Calculated properties

crystal & symmetry & system & functional & remark & result \\
\hline
gallium zinc oxide (amorphous, 1 Ga per 1 Zn) & - & hydroxyl's O at interstitial H (charge -1; with two electrons trapped on metals) & r2SCAN ΔSCF & a learned potential made the glass; without the cell's charged background, about 0.2 eV higher per unit of positive charge; some sites may ionize in a larger cell; most sites include a lasting rearrangement of the glass & ΔE$_B$(O 1s) relative to the O average in the defect-free film (mean of the 6 sites coordinated to 3 Zn) 0.63 eV \\
O-site Cl dopant in amorphous InGaZnO (In/Ga/Zn = 3/2/1) & - & - & HISS & a learned potential made the glass; not checked against measurements; some of its traps are shallow in r2SCAN, and may ionise in a larger cell & transition energy E(+1/-1), standard deviation over sites 0.25 eV \\
a-GeS$_2$ & - & reaction S-S + CH3OH → S-OCH3 + H-S of one molecule with one S-S bond, at one 2.06 Å bond picked as typical, with the attacked S bonded to 1 S and 1 Ge, and the leaving S to 2 S at an angle of 107° to the bond, before the molecule comes & r2SCAN+rVV10 & a learned potential made the glass & net atomic charge on the attacked S (Bader) -0.35 e; net Bader charge on the departing S 0.02 e \\
amorphous 1:2:1 indium-gallium-zinc oxide & - & Ga atom (bonded to 4 O; to 5 O without the defect; 2.49 Å from the defect) at an O vacancy (charge 0; the missing O was bonded to 2 In, 1 Ga and 1 Zn; nearest metals Zn at 1.7 Å, In at 2.1 Å, In at 2.1 Å, Ga at 2.5 Å and In at 3.3 Å) & r2SCAN meta-GGA & not checked against measurements; a learned potential made the glass; with the core hole its sign may differ & initial-state gallium 1s core-electron binding energy minus its mean value in the film without defects -0.12 eV; defect-induced initial-state shift in the Ga 1s binding energy of the same atom 0.06 eV \\
rutile germanium dioxide & #136 & pair made of gallium on the germanium site and gallium on the germanium site, most stable geometry for each charge state & HSE06 hybrid DFT & the supercell may bias an open shell's anisotropy; not checked against measurements & change in defect formation energy at -1.5% volumetric strain under hydrostatic deformation, charge state -1, Fermi level at the VBM 157 meV; change in defect formation energy at +1.5% volumetric strain under hydrostatic deformation, charge state -1, Fermi level at the VBM -153 meV; formation energy at -2% (001) biaxial strain relative to the unstrained crystal, charge state -1, Fermi level at the valence band maximum 252 meV; formation energy at +2% (001) biaxial strain relative to the unstrained crystal, charge state -1, Fermi level at the valence band maximum -195 meV; change in defect formation energy at -1% strain under uniaxial stress along [100], charge state -1, Fermi level at the VBM 36 meV; change in defect formation energy at +1% strain under uniaxial stress along [100], charge state -1, Fermi level at the VBM -26 meV \\
clean (10$\bar{1}$0) surface of wurtzite ZnO & - & surface O atom (bonded to 3 Zn, and to Ge of the adsorbate; level with the adsorbate-free surface's top heavy atom) beside reacted GeH4 (split into GeH3 (on O) and H (on Zn)), adsorption density 0.75 nm⁻² & r2SCAN ΔSCF on r2SCAN+rVV10 geometries & its lab check passed, but had no case like this; other products may be lower & O 1s BE (vs. E$_{vac}$ of the adsorbate-free surface, one-point calibration to experiment) 536.35 eV; O 1s binding energy shift relative to the substrate peak 0.88 eV; initial-state term of ΔE$_B$(O 1s) relative to the substrate line 0.54 eV; O 1s XPS shift due to final-state effects, measured from the substrate's own peak 0.34 eV \\
H/Si(001)-(2×1) (fully covered apart from the reacting sites) & - & band of the rock of SiH3 bonded to Ge (2 modes per cell) at the reacting site after the step Si2H6(g) → SiH3* + SiH3* (at neighbouring atoms of two dimers in one row (bare Si and bare Ge)), A$_{cell}$ = 2.4 nm² & rev-vdW-DF2 & not checked against measurements; the product may have lower forms & absolute IR intensity A per cell (E-field perpendicular to the surface) 0.2 km/mol \\
a 2-atom Sb cluster on hydroxylated monoclinic HfO2(-111), with 2.3 terminal OH and 2.3 bridging OH per nm² & - & lowest heaped or upright form & r2SCAN+rVV10 & - & minimum Sb–Sb distance within the cluster 2.53 Å; d$_{min}$(O_surf) 2.28 Å; Q$_{Bader}$ of the cluster 0.04 e; cluster-projected net spin moment, Hirshfeld scheme 0.0 μB; E$_{adh}$ (vs. isolated cluster at its as-adsorbed geometry, positive if bound) 0.61 eV \\
splitting of surface-bound CH$_3$CH(CH)O into surface-bound CH$_3$CHCH and one oxygen adatom on the silicon/titanium-terminated (131) face of C54 TiSi$_2$ (a-axis shortest, c-axis longest) & - & - & rev-vdW-DF2 & this method missed its lab check & transition-state energy relative to the adsorbed reactant 0.68 eV \\
vacancy-compensated In-doped ZrO$_2$ in the antipolar Pbca structure, 6.25% In on cation sites, 1.56% V_O on O sites & - & epitaxially strained to the (111) plane of the polar phase at 0% biaxial strain, in its own lowest-energy orientation, single Zr$_{30}$In$_2$O$_{63}$ SQS & r2SCAN+rVV10 & - & V/N$_{cation}$ 33.91 Å³; mean of the two in-plane normal stresses (positive in tension) 0.9 GPa \\
monoclinic Hf$_{0.5}$Zr$_{0.5}$O$_2$ (P21/c) alloyed with Si and Ce at 3.12% and 3.12% of the metal sites, respectively & - & fully relaxed Hf$_{15}$Zr$_{15}$SiCeO$_{64}$ supercell, one special quasi-random structure & r2SCAN+rVV10 & not checked against measurements & calculated energy band gap (counting any defect levels) 2.5 eV \\
bulk GaF3 & R-3c & etch reaction GaF3(s) + 2 CH3SH(g) → GaF(SCH3)2(g) + 2 HF(g) & rev-vdW-DF2//r2SCAN+rVV10 & only r2SCAN+rVV10 has a lab check's verdict & overall reaction energy per removed atom 1.76 eV \\
amorphous In-Zn oxide (In:Zn = 1:1) & - & O atom (bonded to 2 In and 2 Zn; 3.04 Å from the defect) at an O vacancy with one H 2.0 Å away (charge -1; as H on metal; the missing O was bonded to 3 In and 1 Zn; the metals nearest to the vacant site are Zn at 1.5 Å, In at 2.0 Å, In at 2.3 Å, In at 2.8 Å and In at 3.0 Å) & r2SCAN meta-GGA & not checked against measurements; a learned potential made the glass; it may ionize in a larger cell; metals trap two of the electrons, and in HSE06 such forms are almost never as stable as charge +1; without the cell's charged background, about 0.2 eV higher per unit of positive charge; with the core hole its sign may differ & initial-state oxygen 1s core-electron binding energy minus its mean value in the film without defects -0.20 eV; defect-induced initial-state shift in the O 1s binding energy of the same atom -0.09 eV \\
adsorbate-free Rh(111) surface & - & ordered monolayer of the phosphonic acid C8H19O3P (R-PO(OH)2 → RPO3* + H2, R = octyl), 4.6 molecules/nm², 2 per cell & rev-vdW-DF2 & this kind of calculation missed its lab check; such tilts were far too large & mean chain tilt from the substrate normal 36 ° \\
AlN(0001) with 0.75 ML OH and 0.25 ML H$_2$O on top Al sites & - & recoil ejection of N from the surface, N atom 2.87 Å below the topmost atom, with 4 N-Al bonds to the surface, 16.32 eV recoil along the outward surface normal, 1.00 nm² cell, 0 K, single trajectory & r2SCAN molecular dynamics & - & m(N) within the atomic spheres at t = 41.99 fs 1.62 μB; m(N) within the atomic spheres at t = 52.49 fs 1.70 μB; m(N) within the atomic spheres at t = 62.86 fs 1.78 μB; m(N) within the atomic spheres at t = 74.76 fs 1.87 μB; m(N) within the atomic spheres at t = 85.64 fs 1.88 μB \\
Zr in place of one Nb atom 0.7 Å below the Si-terminated NbSi2(10-12) surface & - & - & BEEF-vdW on rescaled rev-vdW-DF2 geometries & the same calculation in rev-vdW-DF2 missed its lab check on pure metals & energy to replace one niobium atom with zirconium using the elemental solids as reservoirs -0.11 eV; segregation energy E$_{seg}$ with respect to the same type of site at a depth of 4.1 Å (negative if this site is favoured) -0.35 eV \\
gaseous RhH(Me-amd)(CH3)(CO)2 & - & Me-amd: N,N'-dimethylacetamidinate & ωB97X-D3(BJ) & - & permanent dipole moment 2.49 D \\
trinickel silicide (Ni$_3$Si) & #221 & interstitial bromine, most stable site, Br takes a site of Si and pushes that atom out, Br next to 10 Ni, one Si atom moved from its own site to a site of Ni, host Ni displaced off the lattice sites, Br taken from HBr with release of H2 & r2SCAN+rVV10 on rescaled r2SCAN geometries & not checked against measurements; the small cell strains the interstitial, raising its energy & heat of solution without zero-point correction 8.25 eV; solution energy E$_{sol}$ with r²SCAN ZPE 8.26 eV \\
amorphous 2:1:3 indium-gallium-zinc oxide & - & Zn atom (bonded to 4 O; 3.00 Å from the defect) (the lower in shift of 2 such) at interstitial H (charge -1; as a hydroxyl; nearest metals In at 2.5 Å, In at 2.5 Å, Zn at 2.9 Å, In at 2.9 Å and Zn at 3.0 Å) & r2SCAN meta-GGA & not checked against measurements; a learned potential made the glass; metals trap two of the electrons, and in HSE06 such forms are almost never as stable as charge +1; includes a lasting rearrangement of the glass; without the cell's charged background, about 0.2 eV higher per unit of positive charge; with the core hole its sign may differ & initial-state zinc 1s core-electron binding energy minus its mean value in the film without defects -0.09 eV; defect-induced initial-state shift in the Zn 1s binding energy of the same atom -0.01 eV \\
4H-silicon carbide & - & pair made of sulfur on the carbon site and boron on the silicon site, most stable geometry for each charge state & DD-r2SCAN & not checked against measurements & algebraically smallest eigenvalue of P$_{ij}$, the elastic dipole tensor, in the 0 charge state (positive if the crystal expands) 3.0 eV; middle principal value of the elastic dipole tensor P$_{ij}$ at q = 0 (positive = expands the crystal) 4.2 eV; maximum eigenvalue of the elastic dipole tensor P$_{ij}$ for q = 0 (positive = expansive) 7.2 eV \\
gas-phase addition Mo((CH3)3CN)2Cl2 + HI → Mo((CH3)3CNH)((CH3)3CN)Cl2I & - & - & r2SCAN-D4//ωB97X-D3(BJ) & not checked against measurements & ΔH‡(298 K) relative to separated reactants on the singlet surface -9.4 kJ/mol \\
α-cristobalite SiO$_2$(101) surface with 4.9 single silanol groups per nm² & - & band of the antisymmetric Ru-C stretch of CH bonded to two C and Ru (one mode per cell) at the reacting site after the step O-H* + Ru(EtCp)(dmpd) → O-Ru(EtCp)* + Hdmpd (dmpd = 2,4-dimethylpentadienyl), A$_{cell}$ = 1.6 nm² & r2SCAN+rVV10 & such values missed their lab check in r2SCAN+rVV10; the product may have lower forms & harmonic normal-mode frequency 489 cm⁻¹; harmonic band position after H → D exchange 459 cm⁻¹ \\
diamond(111) surface with a full monolayer of H, one per top C atom & - & etch step (*C)3CH + CH3(g) → (*C)3C• + CH4(g) (CH3• taking H), 0.88 nm² slab model & transition-state theory on HSE06-D3(BJ)//r2SCAN+rVV10 & this method missed its lab check on barriers; semilocal DFT tends to lower or remove radicals' barriers & log₁₀[r(1 Torr, 25 °C)/s⁻¹] for reaction from the gas phase (r per free site) 0.0; log₁₀[r(1 Torr, 250 °C)/s⁻¹] for reaction from the gas phase (r per free site) 1.7; log₁₀[r(1 Torr, 600 °C)/s⁻¹] for reaction from the gas phase (r per free site) 2.7; log10 of the rate constant in s⁻¹ for reaction from the adsorbed state at 25 °C 6.7 \\
monoclinic gallium oxide & - & pair made of a vacant oxygen site and beryllium on the gallium site, charge 0, spin 1/2, on the Ga site with 4 O at a mean 1.84 Å and the O site with 3 Ga at a mean 1.91 Å, about Cs symmetry, nucleus: Be with 3 O at 1.56 to 1.59 Å, part of the defect, 3.9 Å from the atom with the most spin & HSE06 hybrid DFT & this charge is never the stable one & isotropic hyperfine coupling constant for ⁹Be -0.12 MHz; dipolar hyperfine coupling constant T of ⁹Be (A∥ = a$_{iso}$ + 2T) -0.31 MHz; ⁹Be nuclear quadrupolar coupling constant C$_Q$ 2.10 MHz; EFG asymmetry (V$_{xx}$ − V$_{yy}$)/V$_{zz}$ 0.03; integrated spin magnetization in the atom's Voronoi volume 0.035 electrons; p-orbital spin population in the atom's PAW sphere 0.001 electrons \\